Computed values

- chromium nitride Cr$_5$N$_6$ [P6$_3$/mcm]: r²SCAN+U enthalpy of formation -0.24 eV per atom
- La5Ga2 [C2/c], no spin: DFT (r2SCAN) enthalpy of formation -0.38 eV per atom
- nickel aluminum tungsten oxide NiAl$_{15}$W$_8$O$_{48}$ [P312]: hybrid DFT (HSE06) enthalpy of formation -2.55 eV per atom
- Zr$_7$VPd$_{16}$Ga$_8$ intermetallic [Fm-3m], no spin: DFT (r2SCAN) enthalpy of formation -0.70 eV per atom